GaSb (F-43m) at a substitutional Te doping level of 2.7×10²⁰ cm⁻³ (Sb-site dopant fraction x = 1.56%), periodic array of neutral dopants, at the undoped r2SCAN+rVV10 lattice, no spin-orbit coupling; TASK on r²SCAN geometries (remark: not checked against measurements; the sampled k-points may miss some valleys); Fermi level above the conduction band edge 0.452 eV
Mg-substituted AlSb (F-43m, Al-site dopant fraction 6.25%, dopant concentration 1.1×10²¹ cm⁻³), periodic array of neutral dopants, at the undoped r2SCAN+rVV10 lattice, no spin-orbit coupling; LAK on r²SCAN geometries (remark: not checked against measurements); dopant scattering potential for holes (rms matrix element times cell volume, between states 0.72 Å⁻¹ apart and 0.22 eV from the band edge) 85 eV Å³
β-Ga₂O₃ [C2/m], Li-N pair (LiGa–NO), charge +1, spin 1, on the Ga site with 4 O at a mean 1.84 Å and the O site with 3 Ga at a mean 1.91 Å, about C1 symmetry, nucleus: O with 3 Ga at 1.80 to 1.95 Å, 2.67 Å from the atom with the most spin; r²SCAN on HSE06 geometries (remark: in a test radical the isotropic part was over 25% off the all-electron value); isotropic ¹⁷O hyperfine coupling a -1.98 MHz; axial ¹⁷O hyperfine coupling b (A∥ = a + 2b) -2.79 MHz
4H-SiC, B-Be pair (BC–BeSi), 4H polytype, charge -1, on the C site with 4 Si at 1.89 Å and the Si site with 4 C at 1.89 to 1.90 Å; r2SCAN (remark: such values missed their lab check; the frozen core may make Si's shifts 10 to 20% too large); initial-state Si 2p binding-energy shift from the perfect crystal (mean over 3 atoms 2.5 Å from the defect's centre) -0.89 eV; initial-state Si 2p binding-energy shift from the perfect crystal (mean over 2 atoms 3.2 Å from the defect's centre) -0.52 eV; initial-state Si 2p binding-energy shift from the perfect crystal (mean over 2 atoms 3.6 Å from the defect's centre) -0.48 eV; initial-state Si 2p binding-energy shift from the perfect crystal (mean over 2 atoms 3.8 Å from the defect's centre) -0.40 eV
HfO₂ [Pca2₁], Y-vacancy pair (YHf–VO), charge +2, spin 1/2, on the O site with 3 Hf at a mean 2.10 Å, about C1 symmetry; r²SCAN on HSE06 geometries (remark: the electron may be partly the host's own); net spin on all the Hf atoms -0.03 electrons; net spin on all the O atoms 1.03 electrons; net spin on all the Y atoms 0.00 electrons
organosilicate glass (SiCOH) with CH2 as a quarter of its bridges (modelled as Si32C16O48H32), reaction Si-O + H2S → Si-SH + H-O of one molecule with one Si-O bond, lowest found in a search over such bonds; r²SCAN on r²SCAN+rVV10 geometries (remark: the same calculation in r2SCAN+rVV10 missed its lab check on reaction energies; the glass is a bond-switching model); reaction energy (from the free gas and the empty glass, negative if favourable) 0.61 eV
reaction AlCpCl2* → AlCpCl* + Cl* on Al-terminated D023-ZrAl3(110); rev-vdW-DF2; Al-Cl distance in the transition state (breaking bond) 3.13 Å; magnitude of the transition state's imaginary frequency (rigid slab) 48 cm-1; net Bader charge on the adsorbate in the transition state -1.48 e; zero-point correction to the forward barrier -0.01 eV
NbAl₃ [I4/mmm], D022 structure, under a constant hydrostatic pressure of 8 GPa, in tension along [001], other stresses relaxed, stress and strain counted from the hydrostatic state; PBEsol (remark: past the first instability in r2SCAN); true tensile stress (at 20% tensile strain) 38.0 GPa; true tensile stress (at 22.5% tensile strain) 39.3 GPa; true tensile stress (at 25% tensile strain) 40.0 GPa; true tensile stress (at 27.5% tensile strain) 40.3 GPa; true tensile stress (at 30% tensile strain) 40.1 GPa; true tensile stress (at 32.5% tensile strain) 39.6 GPa
the reaction Ir(CF3C(O)CC(CF3)O)* → Ir* + CF3C(O)CC(CF3)O* on Ir(100); r²SCAN+rVV10//rev-vdW-DF2 (remark: this method puts whole depositions too far uphill); reaction energy (each species adsorbed separately) -0.06 eV
bare Pt(111), band of the symmetric Pt-O stretch of O bonded to three Pt (one mode per cell) at the reacting site after the step MoO2Cl2 → MoOCl2* + O*, 1.1 nm² cell; r²SCAN+rVV10 (remark: not checked against measurements; the product may have lower forms); infrared intensity (per cell, field normal to the surface) 1.5 km/mol
decomposition of adsorbed Al(CH₃CH(CH₂)CH₃)3F to adsorbed Al(CH₃CH(CH₂)CH₃)3 and adsorbed F on RuAl(110) terminated by both Al and Ru; optB88-vdW//rev-vdW-DF2 (remark: the same calculation in rev-vdW-DF2 missed its lab check); activation barrier from the adsorbed reactant 0.71 eV
V_O–F complex near the m-HfO₂(001)/a-SiO₂ interface, 6.2 Å into the amorphous SiO2 from interface 1; HSE06 (remark: one site in one model; shallow levels aren't counted); stable charge with the Fermi level at the VBM of monoclinic HfO2 1 e; stable charge with the Fermi level at the CBM of monoclinic HfO2 -1 e
vacuum-separated ZrO₂ (100) slab containing 6 cation planes and constructed from the antipolar orthorhombic structure (space group Pbca), indexed on a 10.1 × 5.3 × 5.1 Å cell, with 1 HCl taken up on each face per 27 Å² cell; LDA on r²SCAN+rVV10 geometries (remark: not checked against measurements; the bare film is only metastable); energy change from the bare film (per HCl taken up, negative if favorable) -2.295 eV
TiC [Fm-3m], Cd migration by the vacancy mechanism, on C's site, paired with a vacancy of C, rich limits set by the pure elements or spontaneous vacancies, ignoring other compounds; RPBE on r²SCAN geometries (remark: the same calculation in r2SCAN missed its lab check; diffusion in real samples may be far faster); activation energy of diffusion with equilibrium vacancies (Ti-rich) 2.79 eV; activation energy of diffusion with equilibrium vacancies (C-rich) 3.29 eV
α-GaN, Mg-Zn pair (MgGa–ZnGa), in its lowest form at each charge; HSE06 (remark: not checked against measurements); change in formation energy at a hydrostatic volume change of -1.5% (charge 0) 92 meV; change in formation energy at a hydrostatic volume change of +1.5% (charge 0) -96 meV; change in formation energy at -2% biaxial strain in the (001) plane (charge 0) 140 meV; change in formation energy at +2% biaxial strain in the (001) plane (charge 0) -252 meV; change in formation energy at -1% strain under uniaxial stress along [100] in the most favourable orientation (charge 0) 3 meV; change in formation energy at +1% strain under uniaxial stress along [100] in the most favourable orientation (charge 0) -60 meV
amorphous In-Ga-Zn oxide (In:Ga:Zn = 3:1:1), Zn atom (bonded to 4 O; 3.06 Å from the defect) at an O vacancy (charge +2; the missing O was bonded to 2 In and 2 Zn; nearest metals Zn at 2.1 Å, In at 2.2 Å, In at 2.4 Å, Zn at 3.1 Å and In at 3.8 Å); r2SCAN (remark: not checked against measurements; a learned potential made the glass; without the cell's charged background, about 0.2 eV higher per unit of positive charge; with the core hole its sign may differ); initial-state Zn 1s binding-energy shift (relative to its element's mean in the defect-free film) 0.15 eV; initial-state Zn 1s binding-energy shift (relative to the same atom without the defect) -0.08 eV